Calculated properties

compound; case; method; N restoring force (t = 4.2 fs) [eV/Å]; N restoring force (t = 8.77 fs) [eV/Å]; N restoring force (t = 13.06 fs) [eV/Å]; N restoring force (t = 19.04 fs) [eV/Å]; N restoring force (t = 26.53 fs) [eV/Å]; N restoring force (t = 36.09 fs) [eV/Å]
GaN(0001) partially Cl-terminated, 3 Cl to every 4 top-layer Ga; recoil ejection of N from the surface, 12.44 eV N recoil perpendicular to and away from the surface, site 2.76 Å below the outermost atom, 4 N–Ga surface bonds, cell area 1.05 nm², 0 K, one run; r2SCAN molecular dynamics; 3.96; 4.36; 4.39; 4.20; 3.40; 2.01